First-principles data

r²SCAN+rVV10 run on bilayer of WSSe (S-W-Se from the bottom) on WSSe (Se-W-S from the bottom) with its upper layer shifted 5/12 of the cell's long diagonal from AbA AbA stacking, at -2% biaxial strain, sites lettered from the bottom, anions in capitals, AbA BcB is at 1/3 (remark: not checked against measurements) finished: E − E(AbA BcB) = 7.94 meV per unit cell, spacing of the atomic planes bounding the van der Waals gap = 3.179 Å, Δφ (electrostatic potential in vacuum, above minus below) = -37.3 mV